Computed values

At the DFT-PBE level, ZrFe₂Ir₅ in I4/mmm, No. 139 shows a net magnetic moment μ of 0.00 Bohr magnetons per atom. According to DFT (r2SCAN), Mg2MoN3 in Cmcm has a crystal density of 4.41 g cm⁻³, a decomposition energy ΔEd (compound minus competing phases) of 134 meV per atom, an E_coh per atom of 4.79 eV atom⁻¹ and a density of states at the Fermi energy of 0.16 per eV per atom. According to r2SCAN+rVV10, Rb₂Au₃TlAs₂ in R3̄m, No. 166 has a modulus of elasticity in shear of 8.3 GPa and a Young's modulus of 22.8 GPa. At the hybrid DFT (HSE06) level, CuScSe₂ in P3m1, No. 156 shows a computed minimum direct band gap of 2.25 eV.